Simulation summary

## AuCu3Ge4 (space group #10), [100] axis strained uniaxially by +3%
DFT-PBEsol results
d_max from Ge to its first coordination shell: 2.658 Å
average Poisson strain: -0.865 %

## Ti3GeO8 (space group Cmmm), +2.4% biaxial strain in the (010) plane
DFT-PBE results
d_max from Ge to its first coordination shell: 2.026 Å
strain along the (010) plane normal: -0.782 %

## YInGeSiO7 (space group #1), under biaxial strain of +1% in the (001) plane
DFT-PBE results
d_max from Ge to its first coordination shell: 1.773 Å
strain along the (001) plane normal: -0.915 %

## GeSi2O6 (space group #5), under biaxial strain of +0.8% in the (100) plane
DFT-PBEsol results
d_max from Ge to its first coordination shell: 1.744 Å
strain along the (100) plane normal: -0.420 %

## SiGe5N8 (space group Pm), -1% uniaxial strain along [010]
DFT-PBEsol results
d_max from Ge to its first coordination shell: 1.872 Å
average Poisson strain: 0.203 %

## Sn5Ge (space group #22), under biaxial strain of -2% in the (001) plane
DFT-PBEsol results
d_max from Ge to its first coordination shell: 3.052 Å
strain along the (001) plane normal: 1.699 %

## VW2Ge3Si3 (space group #8), under biaxial strain of -1.5% in the (001) plane
DFT-PBEsol results
d_max from Ge to its first coordination shell: 2.719 Å
strain along the (001) plane normal: 0.576 %

## SnGeO4 (space group #31), under biaxial strain of +2% in the (010) plane
DFT-PBE results
d_max from Ge to its first coordination shell: 2.012 Å
strain along the (010) plane normal: -2.332 %

## CoNi3GeSi3 (space group #6), pressurized to 6 GPa
DFT-PBEsol results
d_max from Ge to its first coordination shell: 2.626 Å
change in cell volume: -2.990 %

## ZrNbSiGe (space group Pmm2), at 12 GPa
DFT (LDA) results
d_max from Ge to its first coordination shell: 3.106 Å
change in cell volume: -7.164 %

## Pb2GeSi5 (space group #35)
DFT-PBE results
d_max from Ge to its first coordination shell: 2.695 Å

## ZrGe2SiO8 (space group #5), under biaxial strain of -3% in the (001) plane
DFT-PBEsol results
d_max from Ge to its first coordination shell: 1.757 Å
strain along the (001) plane normal: -0.141 %

## Ge3Si5 (space group Pmm2), +1.5% biaxial strain in the (001) plane
DFT-PBEsol results
d_max from Ge to its first coordination shell: 2.426 Å
strain along the (001) plane normal: -1.190 %

## Ge4Si (space group #74), under biaxial strain of -1.5% in the (010) plane
DFT-PBEsol results
d_max from Ge to its first coordination shell: 2.443 Å
strain along the (010) plane normal: 0.788 %

## Ge2N2O (space group #9), [010] axis strained uniaxially by +1%
DFT-PBEsol results
d_max from Ge to its first coordination shell: 1.861 Å

## Si8C7Ge (space group #6), [001] axis strained uniaxially by +1.2%
DFT (r2SCAN) results
d_max from Ge to its first coordination shell: 2.242 Å
average Poisson strain: -0.195 %

## GeSi3O8 (space group P2/m), +2% biaxial strain in the (001) plane
DFT-PBEsol results
d_max from Ge to its first coordination shell: 1.931 Å
strain along the (001) plane normal: -1.830 %

## RuPdNi2Ge4 (space group #6), under biaxial strain of +1% in the (001) plane
DFT (r2SCAN) results
d_max from Ge to its first coordination shell: 2.900 Å
strain along the (001) plane normal: -1.013 %

## SnGe (space group #44)
DFT (r2SCAN) results
d_max from Ge to its first coordination shell: 2.655 Å

## PdPtGeSi (space group Pm), at 10 GPa
DFT-PBEsol results
d_max from Ge to its first coordination shell: 2.837 Å
change in cell volume: -5.107 %

## Pt3NiGe2Si2 (space group #6), under biaxial strain of -0.8% in the (010) plane
DFT-PBE results
d_max from Ge to its first coordination shell: 2.865 Å
strain along the (010) plane normal: 0.991 %

## Sn3Ge3Si4 (space group #44), under biaxial strain of +0.75% in the (001) plane
DFT-PBE results
d_max from Ge to its first coordination shell: 2.647 Å
strain along the (001) plane normal: -0.623 %

## GeZrO4 (space group Cmmm), -1% uniaxial strain along [010]
DFT-PBEsol results
d_max from Ge to its first coordination shell: 1.956 Å
average Poisson strain: 0.075 %

## CoNiGeSi (space group #25), [100] axis strained uniaxially by -0.75%
DFT-PBEsol results
d_max from Ge to its first coordination shell: 2.908 Å
average Poisson strain: 0.287 %

## Pt5NiGe3Si (space group #38), [100] axis strained uniaxially by -2%
DFT-PBEsol results
d_max from Ge to its first coordination shell: 2.637 Å
average Poisson strain: 0.904 %

## Ge5Si3 (space group #25), [100] axis strained uniaxially by +1.5%
DFT (r2SCAN) results
d_max from Ge to its first coordination shell: 2.454 Å
average Poisson strain: -0.260 %

## GeSi5C5Sn (space group #6), under biaxial strain of +2% in the (001) plane
DFT-PBEsol results
d_max from Ge to its first coordination shell: 2.478 Å
strain along the (001) plane normal: -0.925 %

## GeSi3 (space group #44), under biaxial strain of +1% in the (010) plane
DFT-PBEsol results
d_max from Ge to its first coordination shell: 2.453 Å
strain along the (010) plane normal: -0.336 %

## Ge8Si7C (space group Cm), at 4 GPa
DFT (LDA) results
d_max from Ge to its first coordination shell: 2.418 Å
change in cell volume: -3.974 %

## TiNbGe2Si2 (space group F222), +1% uniaxial strain along [010]
DFT-PBEsol results
d_max from Ge to its first coordination shell: 2.868 Å
average Poisson strain: -0.093 %

## Ge2STe (space group Cm), +2.4% uniaxial strain along [100], other dimensions held
DFT-PBE results
remark: doubtful: the result may have an error that comes from the set-up or the analysis
d_max from Ge to its first coordination shell: 3.320 Å

## Ti2SiGe (space group C2/m), +2% biaxial strain in the (001) plane
DFT-PBEsol results
d_max from Ge to its first coordination shell: 2.920 Å
strain along the (001) plane normal: -1.583 %